We ran r2SCAN on HSE06 geometries on the Zr_Hf-Zr_Hf associate in baddeleyite-type HfO₂ (charge -1, spin 1/2, about C1 symmetry, nucleus: Hf with 7 O at 2.05 to 2.25 Å, 5.76 Å from the atom with the most spin) and found that its Voronoi spin population of the atom is 0.009 electrons.

We ran r2SCAN on HSE06 geometries on the Li_Al-S_N associate in w-AlN (charge +1, spin 1, about Cs symmetry, nucleus: S with 3 Al at 2.22 to 2.25 Å and 1 Li at 2.27 Å, part of the defect, 3.03 Å from the atom with the most spin) and found that its Voronoi spin population of the atom is 0.129 electrons.

We ran r2SCAN on HSE06 geometries on the N_P-Hᵢ associate in zinc-blende GaP (F4̄3m) (charge 0, spin 1/2, about C3v symmetry, nucleus: Ga with 4 P at 2.35 to 2.36 Å, 3.7 Å from the atom with the most spin, mean of 3 alike) and found that its Voronoi spin population of the atom is 0.023 electrons.

When Bi on Si's site next to Zn on Si's site in diamond cubic Si (Fd-3m) (charge 0, spin 1/2, about Cs symmetry, nucleus: Si with 4 Si at 2.36 Å, 3.75 Å from the atom with the most spin, mean of 2 alike) is calculated with HSE06 (remark: probably depends on the cell's size), the Voronoi spin population of the atom is 0.029 electrons, the net s-electron spin within the atom's projector augmented-wave sphere is 0.001 electrons, the p-projected spin magnetization within the atom's PAW sphere is 0.013 electrons and the atomic d spin population ρd (PAW sphere) is 0.001 electrons.

When Al on Y's site next to Zr on Y's site in cubic Y2O3 (Ia-3) (charge 0, spin 1/2, on the Y site with 6 O at a mean 2.28 Å and the Y site with 6 O at a mean 2.28 Å, about C1 symmetry, nucleus: Zr with 6 O at 2.01 to 2.23 Å, part of the defect, 6.01 Å from the atom with the most spin) is calculated with DD-PBE0 on HSE06 geometries, the Voronoi spin population of the atom is 0.000 electrons.

We ran PBEsol on HSE06 geometries on the point defect Cr_Sn in cassiterite (SnO₂) (charge +2, spin 1, about C2v symmetry, nucleus: Cr with 6 O at 1.67 to 2.26 Å, part of the defect and with the most spin) and found that its Voronoi spin population of the atom is 1.015 electrons.

We ran HSE06 on the point defect Tc_Ti in rutile TiO₂ (P4₂/mnm) (charge -2, spin 3/2, about Cs symmetry, nucleus: Ti with 6 O at 2.00 to 2.03 Å, 3.58 Å from the atom with the most spin) (remark: this charge is never the stable one) and found that its Voronoi spin population of the atom is 0.729 electrons, its net s-electron spin within the atom's projector augmented-wave sphere is 0.007 electrons, its p-projected spin magnetization within the atom's PAW sphere is 0.007 electrons and its atomic d spin population ρd (PAW sphere) is 0.709 electrons.

We ran r2SCAN on HSE06 geometries on B on C's site next to vanadium (V, which isn't a vacancy) on Si's site in 4H-SiC (P63mc) (4H polytype, charge -1, spin 1/2, on the quasi-cubic site of C and the quasi-cubic site of Si, about Cs symmetry, nucleus: Si with 4 C at 1.86 to 1.89 Å, 3.11 Å from the atom with the most spin, mean of 2 alike) (remark: a mean over unlike nuclei or directions; sensitive to the k-mesh) and found that its Voronoi spin population of the atom is 0.011 electrons.

When the N_P-O_P associate in zinc-blende InP (F4̄3m) (charge 0, spin 1/2, about Cs symmetry, nucleus: In with 1 N at 2.25 Å and 2 P at 2.63 Å, with the most spin) is calculated with r2SCAN on HSE06 geometries, the Voronoi spin population of the atom is 0.315 electrons.

When the Mg_Si-Ti_Si associate in β-Si₃N₄ (charge -1, spin 1/2, about C1 symmetry, nucleus: Ti with 4 N at 1.77 to 1.91 Å, part of the defect, 4.59 Å from the atom with the most spin) is calculated with PBEsol on HSE06 geometries, the Voronoi spin population of the atom is -0.001 electrons.

We ran DD-PBE0 on HSE06 geometries on the point defect Cr_Si in sinoite (Si₂N₂O) (charge +1, spin 1/2, about C1 symmetry, nucleus: Si with 1 O at 1.61 Å and 3 N at 1.71 to 1.76 Å, 3.07 Å from the atom with the most spin) and found that its Voronoi spin population of the atom is 0.003 electrons.

We ran HSE06 on the point defect Ir_Ga in beta-Ga₂O₃ (C2/m) (charge +2, spin 1, on the Ga site with 6 O at a mean 2.00 Å, about Cs symmetry, nucleus: Ir with 6 O at 1.91 to 2.01 Å, part of the defect and with the most spin) and found that its Voronoi spin population of the atom is 1.202 electrons, its net s-electron spin within the atom's projector augmented-wave sphere is 0.070 electrons, its p-projected spin magnetization within the atom's PAW sphere is 0.007 electrons and its atomic d spin population ρd (PAW sphere) is 1.218 electrons.

We ran r2SCAN on HSE06 geometries on the Al_C-O_C associate in diamond (C) (charge 0, spin 1/2, about Cs symmetry, nucleus: C with 4 C at 1.50 to 1.55 Å, 1.5 Å from the atom with the most spin) and found that its Voronoi spin population of the atom is -0.011 electrons.

When the point defect Co_La in A-La₂O₃ (charge 0, spin 2, about Cs symmetry, nucleus: La with 7 O at 2.37 to 2.83 Å, 3.95 Å from the atom with the most spin, mean of 2 alike) is calculated with PBEsol on HSE06 geometries, the Voronoi spin population of the atom is 0.007 electrons.

When the Al_Ge-Y_Ge associate in hexagonal GeO₂ (charge -1, spin 1/2, about C1 symmetry, nucleus: Y with 4 O at 2.07 to 2.22 Å, part of the defect, 2.22 Å from the atom with the most spin) is calculated with r2SCAN on HSE06 geometries, the Voronoi spin population of the atom is -0.004 electrons.

When the Mg_Hf-Si_Hf associate in ordered Hf₀.₅Zr₀.₅O₂ (Pc) (polar orthorhombic phase, Hf and Zr in alternate (001) planes, charge -1, spin 1/2, about C1 symmetry, nucleus: Si with 4 O at 1.60 to 1.69 Å and 1 Zr at 2.94 Å, part of the defect, 3.24 Å from the atom with the most spin) is calculated with r2SCAN on HSE06 geometries (remark: this charge is never the stable one), the Voronoi spin population of the atom is -0.001 electrons.

We ran DD-PBE0 on HSE06 geometries on the point defect Wᵢ in alpha-GaN (charge +1, spin 1/2, about Cs symmetry, nucleus: Ga with 4 N at 1.89 to 1.98 Å and 1 W at 2.71 Å, 2.71 Å from the atom with the most spin) and found that its Voronoi spin population of the atom is 0.019 electrons.

When the C_N-V_N associate in BN (F4̄3m) (charge -1, spin 1/2, about Cs symmetry, nucleus: B with 3 N at 1.53 to 1.60 Å, with the most spin) is calculated with HSE06, the Voronoi spin population of the atom is 0.297 electrons, the net s-electron spin within the atom's projector augmented-wave sphere is 0.042 electrons and the p-projected spin magnetization within the atom's PAW sphere is 0.151 electrons.

We ran r2SCAN on HSE06 geometries on the Y_Zr-Hᵢ associate in baddeleyite (ZrO₂) (charge -1, spin 1/2, about C1 symmetry, nucleus: Y with 7 O at 2.16 to 2.36 Å, part of the defect, 4.25 Å from the atom with the most spin) (remark: this charge is never the stable one) and found that its Voronoi spin population of the atom is 0.000 electrons.

When the Ga_As-Ga_As associate in zinc-blende GaAs (charge 0, spin 1, about Cs symmetry, nucleus: Ga with 3 As at 2.44 to 2.52 Å and 1 Ga at 2.56 Å, 2.56 Å from the atom with the most spin, mean of 2 alike) is calculated with DD-PBE0 on HSE06 geometries (remark: the ground state is unsure), the Voronoi spin population of the atom is 0.029 electrons.

When Ga on Si's site next to interstitial H in zinc-blende SiGe (F-43m) (an ordered alloy, charge -1, spin 1/2, about Cs symmetry, nucleus: Si with 4 Ge at 2.38 to 2.40 Å, 8.23 Å from the atom with the most spin) is calculated with HSE06 (remark: this charge is never the stable one; probably depends on the cell's size), the Voronoi spin population of the atom is 0.012 electrons, the net s-electron spin within the atom's projector augmented-wave sphere is 0.002 electrons and the p-projected spin magnetization within the atom's PAW sphere is 0.003 electrons.

We ran r2SCAN on HSE06 geometries on the Cl_O-Zr_Al associate in α-Al₂O₃ (charge 0, spin 1, about C1 symmetry, nucleus: Zr with 5 O at 2.11 to 2.31 Å and 1 Cl at 2.35 Å, part of the defect and with the most spin) (remark: the ground state is unsure) and found that its Voronoi spin population of the atom is 1.266 electrons.

We ran HSE06 on the N_O-Ti_Hf associate in zircon-type HfSiO₄ (charge 0, spin 1/2, about Cs symmetry, nucleus: Ti with 7 O at 2.01 to 2.27 Å and 1 N at 2.06 Å, part of the defect, 2.06 Å from the atom with the most spin) and found that its Voronoi spin population of the atom is -0.022 electrons, its net s-electron spin within the atom's projector augmented-wave sphere is -0.002 electrons, its p-projected spin magnetization within the atom's PAW sphere is -0.002 electrons and its atomic d spin population ρd (PAW sphere) is -0.023 electrons.